Computed values

1. adsorbate-free Si(100) with dimers buckled in a p(2×2) pattern relative to a-Al2O3 (OH coverage 7.2 nm⁻²), initial uptake of GeCl4 with no inhibitor, precursor at 10 Pa: transition-state theory on optB88-vdW//r2SCAN+rVV10 (no better than guessing on published processes) (remark: r2SCAN+rVV10 missed its lab check on sticking probabilities; first steps on ideal surfaces, not a film's selectivity; one patch of a glass that a learned potential made; the slab has a lower form; this approach missed its lab check on selectivity; uptake on bare Si may be too low) log10 uptake rate ratio (bare Si to Al2O3) at 400 °C -0.4, log10 uptake rate ratio (bare Si to Al2O3) at 500 °C -0.4, log10 uptake rate ratio (bare Si to Al2O3) at 600 °C -0.2